Within ωB97M-V//ωB97X-D3(BJ), the gas-phase silylation Rh(acac)(cod) + Si2H6 → Rh(SiH3)(cod) + SiH3OC(CH3)(CHC(CH3)(O)) (acac: acetylacetonate, cod: 1,5-cyclooctadiene) (remark: not checked against measurements) is found to have a reaction enthalpy at 298 K of 97.7 kJ/mol, a Gibbs energy of reaction at 100 °C and 1 bar of 81.9 kJ/mol, a Gibbs energy of reaction at 200 °C and 1 bar of 77.6 kJ/mol, a Gibbs energy of reaction at 300 °C and 1 bar of 73.4 kJ/mol and a Gibbs energy of reaction at 400 °C and 1 bar of 69.2 kJ/mol. Within harmonic transition-state theory on optB88-vdW//rev-vdW-DF2, the dissociation of adsorbed CHNH2 into adsorbed CNH2 and H on Mo/N-terminated β-Mo2N(001) (remark: the same calculation in rev-vdW-DF2 missed its lab check on barriers) is found to have a log10 of the forward rate constant in s⁻¹ (200 °C) of 10.9, a log10 of the forward rate constant in s⁻¹ (300 °C) of 11.3, a log10 of the forward rate constant in s⁻¹ (400 °C) of 11.6 and a log10 of the backward rate constant in s⁻¹ (300 °C, per site at unit coverages) of 6.0. A surface Co atom (bonded to 9 Co, and to S of the adsorbate; 0.1 Å above the adsorbate-free surface's top heavy atom; one of 2 alike) beside intact adsorbed EtSH on adsorbate-free Co(0001) (adsorption density 1.19 nm⁻²) was studied in r2SCAN ΔSCF on r2SCAN+rVV10 geometries (remark: its lab check passed, but had no case like this; its calibration, in a metal, may not carry over; at best metastable, as a reacted form is lower; about the mean of a spin-split line), where its core-level Co 2p3/2 binding energy (from the Fermi level, calibrated to one measured line) equals 778.35 eV. Within DFT-PBEsol, the band of the antisymmetric N-C stretch of CH3 bonded to N (mixed with the rock of CH3 bonded to N; 2 modes per cell) at the reacting site after the step Si-H* + HfCp(NMe2)3 → Si-Hf(C5H5)(NMe2)2* + HNMe2 on H-terminated Si(100)-(2×1) (one H per dimer atom) (simulation cell of 1.2 nm²) (remark: not checked against measurements; the product may have lower forms; rough, from few k-points) is found to have an infrared intensity (per cell, summed over both in-plane directions) of 54 km/mol. PH(ads) on CoSi(100) with Co/Si termination was studied in rev-vdW-DF2 (remark: some starts fell apart, so it may be short-lived), where its shortest bond from adsorbate P to surface Si equals 2.21 Å, its shortest bond from adsorbate P to surface Co equals 2.31 Å, its shortest bond from adsorbate H to surface Co equals 1.57 Å and its P-H bond length within the adsorbate equals 1.72 Å. Within PBE0-D3(BJ)//ωB97X-D3(BJ), the gas-phase dissociation GaHMeCl → GaHCl + CH3 (remark: not checked against measurements) is found to have a bond dissociation energy at 0 K of 3.10 eV. thermally driven ALD of RuSi (pulse order: [RuCl2(CO)3]2, Si3H8) on the CsCl-type RuSi(110) surface terminated by ruthenium and silicon (doses: 10 Pa for 2 s then 100 Pa for 10 s, with 5 s purges) was studied in a mean-field microkinetic model on optB88-vdW//rev-vdW-DF2 (worse than guessing on published processes) (remark: this model missed its lab check; growth from the precursor alone may be false; the model has no sink for the precursor's carbon, so any that stays limits growth; some by-products' volatility is assumed; self-limited growth, off the film's composition; the amount may depend on the film's assumed reach), where its net Ru growth per cycle (200 °C) equals 14 atoms/nm², its net Si growth per cycle (200 °C) equals 20 atoms/nm², its net Ru growth per cycle (300 °C) equals 23 atoms/nm² and its net Si growth per cycle (300 °C) equals 34 atoms/nm². charge-compensated Al/Ga co-doped polar orthorhombic Hf0.5Zr0.5O2 (Pca2_1) with Al on 6.25% and Ga on 6.25% of cation sites and vacancies on 3.12% of O sites (cell and ions relaxed to zero stress, single Hf14Zr14Al2Ga2O62 SQS cell) was studied in DFT-PBEsol (remark: not checked against measurements; the polar phase is strongly distorted), where its lattice constant a equals 5.240 Å, its lattice constant b equals 5.006 Å and its lattice constant c equals 5.047 Å. wurtzite-type GaN with dysprosium substituted on 33.3% of the cation sites (cell and ions relaxed to zero stress, single Ga32Dy16N48 SQS cell) was studied in r2SCAN+rVV10, where its effective coordination number of Ga equals 3.9, its mean bond length of Ga equals 1.973 Å, its effective coordination number of Dy equals 4.0, its mean bond length of Dy equals 2.235 Å, its effective coordination number of N equals 3.6 and its mean bond length of N equals 2.020 Å. the product adduct in the gas-phase ligand-exchange reaction of MoI4 with AlH3 to give MoHI3 and AlH2I (2S+1 = 3) was studied in ωB97X-D3(BJ), where its I-Al Mayer bond order (additional bond between the two reactants) equals 0.62, its total Hirshfeld charge on the first reactant's atoms equals 0.03 e and its net spin population on the first reactant's atoms equals 1.94. wurtzite-type AlN with indium substituted on 50% of the cation sites (unstressed single-domain crystal, disorder represented by a single Al24In24N48 quasirandom cell) was studied in DFT (LDA) (remark: not checked against measurements), where its piezoelectric constant e33 equals 1.34 C/m², its piezoelectric constant e31 equals -0.62 C/m², its piezoelectric constant e15 equals -0.43 C/m² and its piezoelectric constant e31,f of a clamped film equals -1.08 C/m². A Zn atom (bonded to 4 O at 1.93 to 2.22 Å) in amorphous Ga-Zn oxide (Ga:Zn = 1:5) (defect-free, quenched sample 2) was studied in DFT (r2SCAN) (remark: such values missed their lab check; a learned potential made the glass), where its quadrupole coupling C_Q of ⁶⁷Zn equals 24.8 MHz and its field-gradient asymmetry η equals 0.37. the gas-phase dissociation Si(OH)(OEt)2⁺ → Si(OH)(OEt)⁺ + OEt was studied in ωB97M-V//ωB97X-D3(BJ) (remark: not checked against measurements; a structure keeps a stray imaginary mode), where its dissociation energy at 0 K equals 5.35 eV. molybdenum diarsenide (MoAs2) (C2/m) (relaxed using the r2SCAN functional, b the shortest axis and a the longest) was studied in LAK + Boltzmann transport with a constant mean free path (remark: the same calculation in r2SCAN missed its lab check; so anisotropic that a polycrystal's value can lie far from the mean), where its apparent carrier density from the size of the mean Hall coefficient at 295 K equals 4.69 ×10²² cm⁻³ and its Hall mobility at 295 K per nm of mean free path equals 0.445 cm²/(V s). Zn_i in tetragonal germanium dioxide was studied in hybrid DFT (HSE06) (remark: a lower state may be missing; a further charge may be stable; this method missed its lab check), where its highest stable charge equals 2 e and its lowest stable charge equals 0.00 e. Within B2GP-PLYP-D3(BJ)//ωB97X-D3(BJ), the dissociation of gaseous TiF2(NH3) into TiF2 and NH3 (remark: not checked against measurements) is found to have a bond dissociation energy at 0 K of 1.21 eV.